Calculated properties

We ran PBEsol on Ruddlesden-Popper Ba3Hf2O7 (stress-free, space group I4/mmm, the ideal Ruddlesden-Popper cell's axes a ≤ b) (remark: the same calculation in r2SCAN+rVV10 missed its lab check) and found that its soft-mode wavenumber along a is 99 cm⁻¹, its soft-mode frequency (E ∥ b) is 99 cm⁻¹, its polar soft-mode frequency ω_SM along c is 121 cm⁻¹, its proportion of the ionic dielectric response along a arising from the soft phonon is 0.26, its relative contribution of the soft mode to the lattice dielectric constant along b is 0.26 and its soft-mode share of the c-axis lattice permittivity is 0.27.
When rutile TiO2 with 1 Ti replaced by Sn in a supercell of 8 formula units (epitaxial (110) film, -2% misfit strain, C2/m phase, ideal rutile frame with a ≤ b) is calculated with PBEsol (remark: the same calculation in r2SCAN+rVV10 missed its lab check; r2SCAN+rVV10 missed a lab check of how strain shifts anatase's soft mode; undoped rutile TiO2 comes out much too soft), the soft-mode wavenumber along a is 87 cm⁻¹, the soft-mode frequency (E ∥ b) is 87 cm⁻¹, the polar soft-mode frequency ω_SM along c is 175 cm⁻¹, the proportion of the ionic dielectric response along a arising from the soft phonon is 0.15, the relative contribution of the soft mode to the lattice dielectric constant along b is 0.15 and the soft-mode share of the c-axis lattice permittivity is 0.12.
When perovskite BaTiO3 with 5 Zr for Ti in 8 formula units (one quasi-random cell, stress-free, space group Amm2, pseudocubic axes a ≤ b ≤ c) is calculated with r2SCAN+rVV10 (remark: this method missed its lab check; functionals give different space groups; the cell is polar, so this may be a frozen ferroelectric's response), the soft-mode wavenumber along a is 113 cm⁻¹, the soft-mode frequency (E ∥ b) is 85 cm⁻¹, the polar soft-mode frequency ω_SM along c is 85 cm⁻¹, the proportion of the ionic dielectric response along a arising from the soft phonon is 0.65, the relative contribution of the soft mode to the lattice dielectric constant along b is 0.12 and the soft-mode share of the c-axis lattice permittivity is 0.12.
We ran LDA on the 4-formula-unit SrTiO3 perovskite supercell with 1 Hf substituted for Ti ((110) epilayer on SrRuO3 with no strain relaxation, space group P1, pseudocubic axes chosen so that a ≤ b) (remark: the same calculation in r2SCAN+rVV10 missed its lab check; for one orientation of the dopants; the cell is polar, so this may be a frozen ferroelectric's response; r2SCAN+rVV10 missed a lab check of how strain shifts anatase's soft mode; omits the quantum motion that keeps real SrTiO3 non-polar) and found that its soft-mode wavenumber along a is 70 cm⁻¹, its soft-mode frequency (E ∥ b) is 42 cm⁻¹, its polar soft-mode frequency ω_SM along c is 79 cm⁻¹, its proportion of the ionic dielectric response along a arising from the soft phonon is 0.22, its relative contribution of the soft mode to the lattice dielectric constant along b is 0.30 and its soft-mode share of the c-axis lattice permittivity is 0.35.
When rutile TiO2 with 1 Ti replaced by Zr in a supercell of 8 formula units ((110) film coherently strained to RuO2, space group C2, ideal rutile axes with a ≤ b) is calculated with LDA (remark: the same calculation in r2SCAN+rVV10 missed its lab check; functionals give different space groups; for one orientation of the dopants; the cell is polar, so this may be a frozen ferroelectric's response; r2SCAN+rVV10 missed a lab check of how strain shifts anatase's soft mode; undoped rutile TiO2 comes out much too soft), the soft-mode wavenumber along a is 45 cm⁻¹, the soft-mode frequency (E ∥ b) is 45 cm⁻¹, the polar soft-mode frequency ω_SM along c is 45 cm⁻¹, the proportion of the ionic dielectric response along a arising from the soft phonon is 0.16, the relative contribution of the soft mode to the lattice dielectric constant along b is 0.16 and the soft-mode share of the c-axis lattice permittivity is 0.27.
When rutile TiO2 with 2 La for Ti and 1 W for Ti in 8 formula units (lowest arrangement found, stress-free, space group P1, the ideal rutile cell's axes a ≤ b) is calculated with LDA (remark: the same calculation in r2SCAN+rVV10 missed its lab check; the rutile cell is partly reconstructed; undoped rutile TiO2 comes out much too soft), the soft-mode wavenumber along a is 161 cm⁻¹, the soft-mode frequency (E ∥ b) is 161 cm⁻¹, the polar soft-mode frequency ω_SM along c is 400 cm⁻¹, the proportion of the ionic dielectric response along a arising from the soft phonon is 0.12, the relative contribution of the soft mode to the lattice dielectric constant along b is 0.17 and the soft-mode share of the c-axis lattice permittivity is 0.09.
We ran r2SCAN+rVV10 on anatase TiO2 with 1 Ti replaced by Hf in a supercell of 8 formula units (0% biaxially strained (101) film, P-42m structure, axes as in the parent anatase cell) (remark: this method missed its lab check; r2SCAN+rVV10 missed a lab check of how strain shifts anatase's soft mode) and found that its soft-mode wavenumber along a is 100 cm⁻¹, its soft-mode frequency (E ∥ b) is 100 cm⁻¹, its polar soft-mode frequency ω_SM along c is 307 cm⁻¹, its proportion of the ionic dielectric response along a arising from the soft phonon is 0.29, its relative contribution of the soft mode to the lattice dielectric constant along b is 0.29 and its soft-mode share of the c-axis lattice permittivity is 0.41.
When an anatase cell of 24 TiO2 units in which scandium replaces 2 of the titanium atoms and 1 oxygen atom is missing (zero-stress geometry, most favorable configuration found, SG Pmm2, directions from the ideal anatase cell, a ≤ b) is calculated with LDA (remark: the same calculation in r2SCAN+rVV10 missed its lab check), the soft-mode wavenumber along a is 253 cm⁻¹, the soft-mode frequency (E ∥ b) is 252 cm⁻¹, the polar soft-mode frequency ω_SM along c is 334 cm⁻¹, the proportion of the ionic dielectric response along a arising from the soft phonon is 0.24, the relative contribution of the soft mode to the lattice dielectric constant along b is 0.44 and the soft-mode share of the c-axis lattice permittivity is 0.38.
When a rutile TiO2/SiO2 (001) superlattice (alternating 2 and 2 cation layers, zero stress, space group P-421m, ideal rutile axes with a ≤ b) is calculated with LDA (remark: the same calculation in r2SCAN+rVV10 missed its lab check; functionals disagree on whether it's polar; undoped rutile TiO2 comes out much too soft), the soft-mode wavenumber along a is 31 cm⁻¹, the soft-mode frequency (E ∥ b) is 31 cm⁻¹, the polar soft-mode frequency ω_SM along c is 391 cm⁻¹, the proportion of the ionic dielectric response along a arising from the soft phonon is 0.99, the relative contribution of the soft mode to the lattice dielectric constant along b is 0.99 and the soft-mode share of the c-axis lattice permittivity is 0.87.
When Al-doped rutile TiO2 with 2 Al replacing Ti and 1 O vacancy per 16 formula units (most stable candidate in the search, +1% biaxially strained (101) layer with P1 symmetry, rutile prototype axes) is calculated with LDA (remark: the same calculation in r2SCAN+rVV10 missed its lab check; the rutile cell can't hold a distortion that may lower it; for one orientation of the dopants; the cell is polar, so this may be a frozen ferroelectric's response; r2SCAN+rVV10 missed a lab check of how strain shifts anatase's soft mode; undoped rutile TiO2 comes out much too soft), the soft-mode wavenumber along a is 35 cm⁻¹, the soft-mode frequency (E ∥ b) is 56 cm⁻¹, the polar soft-mode frequency ω_SM along c is 35 cm⁻¹, the proportion of the ionic dielectric response along a arising from the soft phonon is 0.17, the relative contribution of the soft mode to the lattice dielectric constant along b is 0.15 and the soft-mode share of the c-axis lattice permittivity is 0.93.
We ran r2SCAN+rVV10 on (Al, P) co-doped rutile TiO2 with 1 Al and 1 P on Ti sites in 16 formula units (stress-free P1 cell, most stable atomic arrangement found, axes from the ideal rutile unit cell (a ≤ b)) (remark: this method missed its lab check; the rutile cell can't hold a distortion that may lower it; the cell is polar, so this may be a frozen ferroelectric's response; undoped rutile TiO2 comes out much too soft) and found that its soft-mode wavenumber along a is 67 cm⁻¹, its soft-mode frequency (E ∥ b) is 67 cm⁻¹, its polar soft-mode frequency ω_SM along c is 67 cm⁻¹, its proportion of the ionic dielectric response along a arising from the soft phonon is 0.30, its relative contribution of the soft mode to the lattice dielectric constant along b is 0.15 and its soft-mode share of the c-axis lattice permittivity is 0.34.
We ran LDA on the 8-formula-unit SrTiO3 perovskite supercell with 4 Ba substituted for Sr (one quasi-random cell, (001) film clamped to the lattice of SrRuO3, space group P42mc, pseudocubic axes a ≤ b) (remark: the same calculation in r2SCAN+rVV10 missed its lab check; for one orientation of the dopants; the cell is polar, so this may be a frozen ferroelectric's response; r2SCAN+rVV10 missed a lab check of how strain shifts anatase's soft mode; omits the quantum motion that keeps real SrTiO3 non-polar) and found that its soft-mode wavenumber along a is 98 cm⁻¹, its soft-mode frequency (E ∥ b) is 98 cm⁻¹, its polar soft-mode frequency ω_SM along c is 106 cm⁻¹, its proportion of the ionic dielectric response along a arising from the soft phonon is 0.44, its relative contribution of the soft mode to the lattice dielectric constant along b is 0.44 and its soft-mode share of the c-axis lattice permittivity is 0.12.
When anatase TiO2 with 1 La for Ti and 1 F for O in 8 formula units (lowest arrangement found, stress-free, space group P1, the ideal anatase cell's axes a ≤ b) is calculated with PBEsol (remark: the same calculation in r2SCAN+rVV10 missed its lab check; functionals give different space groups; the cell is polar, so this may be a frozen ferroelectric's response), the soft-mode wavenumber along a is 128 cm⁻¹, the soft-mode frequency (E ∥ b) is 49 cm⁻¹, the polar soft-mode frequency ω_SM along c is 235 cm⁻¹, the proportion of the ionic dielectric response along a arising from the soft phonon is 0.13, the relative contribution of the soft mode to the lattice dielectric constant along b is 0.17 and the soft-mode share of the c-axis lattice permittivity is 0.13.
We ran PBEsol on anatase-structured TiO2–GeO2 ordered as a (001) superlattice (cation planes per layer: 1 and 1 alternating, stress: 0, space group: I-4m2, axes: ideal anatase cell, a ≤ b) (remark: the same calculation in r2SCAN+rVV10 missed its lab check) and found that its soft-mode wavenumber along a is 307 cm⁻¹, its soft-mode frequency (E ∥ b) is 307 cm⁻¹, its polar soft-mode frequency ω_SM along c is 387 cm⁻¹, its proportion of the ionic dielectric response along a arising from the soft phonon is 0.26, its relative contribution of the soft mode to the lattice dielectric constant along b is 0.26 and its soft-mode share of the c-axis lattice permittivity is 0.11.
We ran LDA on NaCl-type MgO with 4 Be substituted for Mg per 16 formula units (epitaxial (001) film, in-plane biaxial strain of -2%, single quasirandom supercell with P1 symmetry, a ≤ b in pseudocubic notation) (remark: the same calculation in r2SCAN+rVV10 missed its lab check; r2SCAN+rVV10 missed a lab check of how strain shifts anatase's soft mode) and found that its soft-mode wavenumber along a is 402 cm⁻¹, its soft-mode frequency (E ∥ b) is 169 cm⁻¹, its polar soft-mode frequency ω_SM along c is 265 cm⁻¹, its proportion of the ionic dielectric response along a arising from the soft phonon is 0.10, its relative contribution of the soft mode to the lattice dielectric constant along b is 0.11 and its soft-mode share of the c-axis lattice permittivity is 0.08.
When perovskite SrHfO3 with 2 La substituting for Sr and 1 Sr vacancy per 8 formula units (most stable of the arrangements considered, mechanically free, symmetry Pm, pseudocubic a, b, c from shortest to longest) is calculated with r2SCAN+rVV10 (remark: this method missed its lab check), the soft-mode wavenumber along a is 130 cm⁻¹, the soft-mode frequency (E ∥ b) is 248 cm⁻¹, the polar soft-mode frequency ω_SM along c is 225 cm⁻¹, the proportion of the ionic dielectric response along a arising from the soft phonon is 0.11, the relative contribution of the soft mode to the lattice dielectric constant along b is 0.10 and the soft-mode share of the c-axis lattice permittivity is 0.16.